Calculated properties

| compound | space group | case | theory | remark | result |
|---|---|---|---|---|---|
| (110) Co2Mn3 surface | C2/m | film thickness 8.8 Å | PBEsol | doubtful | density of states within about 0.2 eV of the Fermi energy 1.678 states/eV per atom |
| Nb3Si2 | P4/mbm | Ni substituting for Nb (6-fold site), 1 in 18 | LDA | doubtful: it includes the strain energy of another functional's geometry | substitutional energy 1.38 eV |
| (111) PtMn3 surface | Pm-3m | film thickness 4.1 Å | r2SCAN | doubtful: it includes the strain energy of another functional's geometry | specific surface energy 2.70 J/m2 |
| ZnRuCa | C2/m | substitutional zirconium on the calcium site, substitution level 1/12 | r²SCAN+SOC | doubtful: it includes the strain energy of another functional's geometry | substitutional energy -0.15 eV |